Calculated properties

With non-spin-polarized r2SCAN+rVV10//rev-vdW-DF2, we obtain for the reaction CH2C(OH)CHCO* → CH2C(O)CHCO* + H* on Rh(100) (remark: the same calculation in rev-vdW-DF2 missed its lab check; these minima needn't be the lowest) a forward barrier from the local minimum just before the transition state of 0.496 eV and a reverse barrier from the local minimum just after the transition state of 1.154 eV. Calculations on the reaction cyclo[CH(SiCl)CHCHCHCH]* → (Cp)* + SiCl* on CoSi2(110) with non-spin-polarized r2SCAN+rVV10//rev-vdW-DF2 (remark: the same calculation in rev-vdW-DF2 missed its lab check; these minima needn't be the lowest) yield a forward barrier from the local minimum just before the transition state of 0.468 eV and a reverse barrier from the local minimum just after the transition state of 1.190 eV.